Sr3Co2O5(OH)2·2H2O [P1]; r²SCAN+rVV10; largest atomic moment: 2.62 μB; magnetisation: 0.00 T; lead of parallel spins over the best other order: -187 meV per magnetic atom
KNiFeF6 [Imma]; r²SCAN+U (remark: the magnetic order is undecided); largest atomic moment: 4.07 μB; magnetisation: 0.26 T; lead of parallel spins over the best other order: -40 meV per magnetic atom
vanadyl dibromide [Ama2]; r²SCAN+U (remark: the magnetic order is undecided); largest atomic moment: 0.77 μB; magnetisation: 0.13 T; lead of parallel spins over the best other order: 0.1 meV per magnetic atom
Ba6Ni2O9 [I4/m]; r²SCAN+U; largest atomic moment: 1.86 μB; magnetisation: 0.00 T; lead of parallel spins over the best other order: -1 meV per magnetic atom
FeAuI4 [I-4]; r²SCAN; largest atomic moment: 3.66 μB; magnetisation: 0.00 T; lead of parallel spins over the best other order: -33 meV per magnetic atom
BaHgCrF4 [Cccm]; r²SCAN+U; largest atomic moment: 2.91 μB; magnetisation: 0.00 T; lead of parallel spins over the best other order: -1 meV per magnetic atom
Mn2F5 [C2/c]; r²SCAN+rVV10; largest atomic moment: 3.95 μB; magnetisation: 0.00 T; lead of parallel spins over the best other order: -8 meV per magnetic atom
Ti6Sb2H [P-4m2]; r²SCAN; largest atomic moment: 0.61 μB; magnetisation: 0.35 T; size of the spin polarisation at Fermi level: 35 %; lead of parallel spins over the best other order: 21 meV per magnetic atom
NaPdF6 [R-3]; r²SCAN; largest atomic moment: 0.36 μB; magnetisation: 0.11 T; size of the spin polarisation at Fermi level: 100 %; lead of parallel spins over the best other order: 15 meV per magnetic atom
TiMoBr2Cl4 [C2/m]; r²SCAN+U+rVV10; largest atomic moment: 2.15 μB; magnetisation: 0.00 T; lead of parallel spins over the best other order: -13 meV per magnetic atom
Cs2KMnO4 [P21/m]; r²SCAN+U (remark: the magnetic order is undecided); largest atomic moment: 1.54 μB; magnetisation: 0.00 T; lead of parallel spins over the best other order: 0.0 meV per magnetic atom
Fe2TiCl6 [C2/m]; r²SCAN+U+rVV10; largest atomic moment: 3.61 μB; magnetisation: 0.00 T; lead of parallel spins over the best other order: -14 meV per magnetic atom
Cs2CuO3 [C2/m]; r²SCAN; largest atomic moment: 0.31 μB; magnetisation: 0.00 T; lead of parallel spins over the best other order: -3 meV per magnetic atom
BaMo2O4 [P-1]; r²SCAN+U; largest atomic moment: 1.72 μB; magnetisation: 0.00 T
CaLaNi10 [P6/mmm]; r²SCAN; largest atomic moment: 0.57 μB; magnetisation: 0.31 T; size of the spin polarisation at Fermi level: 62 %; lead of parallel spins over the best other order: 12 meV per magnetic atom
NaVF3 [Pnma]; r²SCAN+U; largest atomic moment: 2.27 μB; magnetisation: 0.00 T; lead of parallel spins over the best other order: -4 meV per magnetic atom
HfCo2Be3 [P6/mmm]; GGA-PBE; largest atomic moment: 0.31 μB; magnetisation: 0.00 T; size of the spin polarisation at Fermi level: 0.0 %; lead of parallel spins over the best other order: -1 meV per magnetic atom
Ba4CoO5 [Cmcm]; r²SCAN; largest atomic moment: 0.90 μB; magnetisation: 0.00 T; lead of parallel spins over the best other order: -2 meV per magnetic atom
hcp cobalt metal [P63/mmc]; r²SCAN; largest atomic moment: 1.89 μB; magnetisation: 1.92 T; size of the spin polarisation at Fermi level: 68 %; lead of parallel spins over the best other order: 141 meV per magnetic atom; vs experiment: ordered moment = 1.72 μB (for Co, 0 K, neutron diffraction), saturation magnetisation = 1.817 T (0 K)
BFN [Cmmm]; r²SCAN+U; largest atomic moment: 3.92 μB; magnetisation: 0.00 T; lead of parallel spins over the best other order: -167 meV per magnetic atom
nickel monohydride [Pm-3m]; GGA-PBE; largest atomic moment: 0.23 μB; magnetisation: 0.17 T; size of the spin polarisation at Fermi level: 54 %; lead of parallel spins over the best other order: 2 meV per magnetic atom
Cu5Au2O8 [Immm]; r²SCAN; largest atomic moment: 0.66 μB; size of the spin polarisation at Fermi level: 98 %
UAs2 [Cmmm]; HSE; largest atomic moment: 2.05 μB; magnetisation: 0.31 T; lead of parallel spins over the best other order: 29 meV per magnetic atom; vs experiment: UAs2 (tetragonal, P4/nmm): ordered moment = 1.6 μB (for U, neutron diffraction)
GdPtCd [P-62m]; r²SCAN; largest atomic moment: 7.14 μB; magnetisation: 1.32 T; size of the spin polarisation at Fermi level: 26 %; lead of parallel spins over the best other order: 11 meV per magnetic atom
CeFe5P3 [Cmcm]; GGA-PBE; largest atomic moment: 2.10 μB; magnetisation: 0.00 T; size of the spin polarisation at Fermi level: 0.0 %; lead of parallel spins over the best other order: -11 meV per magnetic atom
Fe2RhAl2 [I4/mmm]; r²SCAN (remark: the magnetic order is undecided); largest atomic moment: 2.56 μB; magnetisation: 0.85 T; size of the spin polarisation at Fermi level: 41 %; lead of parallel spins over the best other order: 1 meV per magnetic atom
LiV3O4 [Pm-3m]; r²SCAN+U; largest atomic moment: 1.96 μB; magnetisation: 0.00 T; size of the spin polarisation at Fermi level: 0.0 %; lead of parallel spins over the best other order: -242.4 meV per magnetic atom
VWCl5 [C2/m]; r²SCAN+U+rVV10; largest atomic moment: 2.44 μB; magnetisation: 0.00 T; lead of parallel spins over the best other order: -43 meV per magnetic atom
Ag3FeCl6 [P21/c]; r²SCAN+rVV10; largest atomic moment: 3.90 μB; magnetisation: 0.00 T; lead of parallel spins over the best other order: -19 meV per magnetic atom
Hf5Ga3 [P63/mcm]; r²SCAN; largest atomic moment: 0.16 μB; magnetisation: 0.06 T; size of the spin polarisation at Fermi level: 0.0 %; lead of parallel spins over the best other order: 5 meV per magnetic atom
Li2V(PO4)F2 [C2]; r²SCAN; largest atomic moment: 1.55 μB; magnetisation: 0.00 T
LaFeTcO6 [P1]; r²SCAN; largest atomic moment: 3.76 μB; magnetisation: 0.41 T; size of the spin polarisation at Fermi level: 100 %; lead of parallel spins over the best other order: 111 meV per magnetic atom